DFT results

[HSE06] BNi(110) surface (#141), 4.1 Å film: density of states within about 0.2 eV of the Fermi energy = 0.217 states/eV per atom
[HISS] epsilon-NNi3, point defect O_N, 1 in 6 (remark: doubtful: the cell isn't fully relaxed): density of states within about 0.4 eV of the Fermi energy = 0.343 states/eV per atom